Calculated properties

## La0.5Bi0.5ScO3/Ba0.5Sr0.5TiO3 on Ba0.5Sr0.5TiO3(001)
a dielectric-dependent hybrid+SOC results
remark: this method failed a lab check: barrier for electrons
conduction band offset of the second layer with respect to the first layer: -1.18 eV

## indium phosphide/In0.6875Ga0.3125As0.375P0.625 heterostructure (substrate: InP(001))
HSE06+SOC results
conduction band offset of the second layer with respect to the first layer: -0.119 eV
valence band offset of the first layer with respect to the second layer: -0.228 eV
calculated bandgap of the first layer: 1.38 eV
calculated bandgap of the second layer: 1.04 eV

## SiGe (68.75% Ge)/SiGe (62.5% Ge) heterostructure (substrate: Si(001))
HSE06+SOC results
conduction band offset of the second layer with respect to the first layer: -0.0213 eV
valence band offset of the first layer with respect to the second layer: 0.0634 eV
calculated bandgap of the first layer: 0.651 eV
calculated bandgap of the second layer: 0.693 eV

## AlGaN (25% Al)/In0.0625Al0.125Ga0.8125N heterostructure (substrate: GaN(10−10))
HSE06+SOC results
conduction band offset of the second layer with respect to the first layer: -0.280 eV
calculated bandgap of the first layer: 3.62 eV
calculated bandgap of the second layer: 3.19 eV

## β-(Al0.75In0.25)2O3/β-(Al0.375Ga0.625)2O3 heterostructure (substrate: β-Ga2O3(001))
a dielectric-dependent hybrid+SOC results
conduction band offset of the second layer with respect to the first layer: -0.197 eV
calculated bandgap of the first layer: 6.11 eV
calculated bandgap of the second layer: 5.71 eV

## CdSeTe (81.25% Te)/cadmium telluride heterostructure (substrate: CdTe(110))
HSE06+SOC results
conduction band offset of the second layer with respect to the first layer: 0.237 eV
valence band offset of the first layer with respect to the second layer: -0.0626 eV
calculated bandgap of the first layer: 1.09 eV
calculated bandgap of the second layer: 1.27 eV

## HgMgS (12.5% Hg)/CdMgS (12.5% Cd) heterostructure (substrate: MgS(001))
HSE06+SOC results
conduction band offset of the second layer with respect to the first layer: 0.427 eV
valence band offset of the first layer with respect to the second layer: 0.208 eV
calculated bandgap of the first layer: 3.41 eV
calculated bandgap of the second layer: 4.05 eV

## zinc selenide/MgSSe (6.25% Se) heterostructure (substrate: GaAs(001))
HSE06+SOC results
conduction band offset of the second layer with respect to the first layer: 0.547 eV
valence band offset of the first layer with respect to the second layer: 1.48 eV
calculated bandgap of the first layer: 2.32 eV
calculated bandgap of the second layer: 4.35 eV

## MgSe0.3125Te0.6875/MgTe on MgSe0.3125Te0.6875(001)
HSE06+SOC results
conduction band offset of the second layer with respect to the first layer: 0.364 eV
valence band offset of the first layer with respect to the second layer: -0.151 eV
calculated bandgap of the first layer: 2.81 eV
calculated bandgap of the second layer: 3.02 eV

## gallium antimonide/In0.5625Al0.4375As0.5625Sb0.4375 heterostructure (substrate: GaSb(001))
HSE06+SOC results
conduction band offset of the second layer with respect to the first layer: -0.189 eV
valence band offset of the first layer with respect to the second layer: 0.496 eV
calculated bandgap of the first layer: 0.589 eV
calculated bandgap of the second layer: 0.896 eV

## GaSb/Hg0.0625Zn0.9375Te on InAs(110)
HSE06+SOC results
remark: this method failed a lab check: barrier for electrons
conduction band offset of the second layer with respect to the first layer: 0.451 eV

## In0.25Al0.125Ga0.625As/Al0.375Ga0.625As0.875Sb0.125 heterostructure (substrate: GaAs(001))
HSE06+SOC results
conduction band offset of the second layer with respect to the first layer: 0.408 eV
valence band offset of the first layer with respect to the second layer: -0.0286 eV
calculated bandgap of the first layer: 1.16 eV
calculated bandgap of the second layer: 1.53 eV

## AlGaSb (43.75% Al)/InAlAs (87.5% In) heterostructure (substrate: Al0.4375Ga0.5625Sb(001))
HSE06+SOC results
conduction band offset of the second layer with respect to the first layer: -1.10 eV
valence band offset of the first layer with respect to the second layer: 0.385 eV
calculated bandgap of the first layer: 1.13 eV
calculated bandgap of the second layer: 0.407 eV

## InGaAs (31.25% In)/In0.1875Al0.375Ga0.4375As heterostructure (substrate: In0.125Al0.875As(001))
HSE06+SOC results
conduction band offset of the second layer with respect to the first layer: 0.459 eV
valence band offset of the first layer with respect to the second layer: 0.258 eV
calculated bandgap of the first layer: 0.839 eV
calculated bandgap of the second layer: 1.56 eV

## ZnCdSe (50% Zn)/Cd0.375Mg0.625S0.625Se0.125Te0.25 heterostructure (substrate: InP(001))
HSE06+SOC results
conduction band offset of the second layer with respect to the first layer: 0.449 eV
valence band offset of the first layer with respect to the second layer: 0.0624 eV
calculated bandgap of the first layer: 1.75 eV
calculated bandgap of the second layer: 2.26 eV

## GaAs/In0.25Al0.125Ga0.625As on In0.125Al0.875As(001)
HSE06+SOC results
conduction band offset of the second layer with respect to the first layer: -0.0881 eV
valence band offset of the first layer with respect to the second layer: 0.0589 eV
calculated bandgap of the first layer: 1.14 eV
calculated bandgap of the second layer: 1.11 eV

## ZnCdSe (93.75% Zn)/ZnCdS (50% Zn) heterostructure (substrate: GaAs(001))
HSE06+SOC results
conduction band offset of the second layer with respect to the first layer: -0.328 eV
valence band offset of the first layer with respect to the second layer: 0.662 eV
calculated bandgap of the first layer: 2.23 eV
calculated bandgap of the second layer: 2.57 eV

## SiGe (25% Ge)/SiGe (12.5% Ge) heterostructure (substrate: Si0.75Ge0.25(001))
HSE06+SOC results
conduction band offset of the second layer with respect to the first layer: -0.103 eV
valence band offset of the first layer with respect to the second layer: 0.0801 eV
calculated bandgap of the first layer: 1.02 eV
calculated bandgap of the second layer: 0.997 eV

## Hg0.0625Mg0.9375Se0.375Te0.625/HgMgTe (12.5% Hg) heterostructure (substrate: Hg0.25Mg0.75Te(001))
HSE06+SOC results
conduction band offset of the second layer with respect to the first layer: 0.114 eV
valence band offset of the first layer with respect to the second layer: -0.140 eV
calculated bandgap of the first layer: 2.53 eV
calculated bandgap of the second layer: 2.50 eV

## SrSn0.5Ti0.5O3/SrSn0.25Ti0.75O3 on SrSn0.5Ti0.5O3(001)
a dielectric-dependent hybrid+SOC results
remark: this method failed a lab check: barrier for electrons
conduction band offset of the second layer with respect to the first layer: -1.19 eV

## strontium stannate/lead zirconate heterostructure (substrate: SrSnO3(001))
a dielectric-dependent hybrid+SOC results
remark: this method failed a lab check: barrier for electrons
conduction band offset of the second layer with respect to the first layer: 0.545 eV

## sodium niobate/lanthanum aluminate heterostructure (substrate: LaAlO3(001))
a dielectric-dependent hybrid+SOC results
remark: this method failed a lab check: barrier for electrons
conduction band offset of the second layer with respect to the first layer: 2.24 eV

## InGaAs (68.75% In)/indium arsenide heterostructure (substrate: In0.6875Ga0.3125As(001))
HSE06+SOC results
conduction band offset of the second layer with respect to the first layer: -0.0502 eV
valence band offset of the first layer with respect to the second layer: -0.0894 eV
calculated bandgap of the first layer: 0.457 eV
calculated bandgap of the second layer: 0.318 eV

## β-Al0.25In0.25Ga1.5O3/β-(Al0.75In0.25)2O3 heterostructure (substrate: β-Al0.25In0.25Ga1.5O3(−201))
a dielectric-dependent hybrid+SOC results
conduction band offset of the second layer with respect to the first layer: 0.912 eV
calculated bandgap of the first layer: 4.95 eV
calculated bandgap of the second layer: 6.08 eV